Calculated properties

[AM05] Cd2SSe4TeZn4 in P1, no. 1, constrained to the Mg2Zn4Se4STe lattice: calculated smallest direct gap = 1.186 eV